DFT results

Within GGA-PBEsol, Cd2HgZnTe4 in Cm (+4.5% shear strain between [001] and [010]) is found to have a calculated band gap of 0.2 eV.

K₂SBr₃Cl₃ in Fmm2, No. 42 was studied in HSE, where its calculated band gap equals 2.4 eV.

Within GLLB-SC, Zn5HgSe6 in P1 is found to have a calculated band gap of 0.8 eV.

KAgO2 in Pmmm (-1% biaxial strain in the (001) plane) was studied in HSE, where its calculated band gap equals 2.4 eV.

Within r²SCAN, Cd2Ge2Sb3P in C2 (remark: doubtful: the gap is so narrow that the bands may be crossed or inverted) is found to have a calculated band gap of 0.1 eV.

Within GGA-PBEsol, LaOs₂Hg₂C in P4/mmm, No. 123 is found to have a calculated band gap of 0.0 eV.

ordered Hg₀.₅Cd₀.₅S₀.₅Se₀.₅ in P3m1, No. 156 was studied in GGA-PBEsol, where its calculated band gap equals 0.0 eV.

Within r²SCAN, CrPd₄Au₃ in I4/mmm, No. 139 is found to have a calculated band gap of 0.0 eV.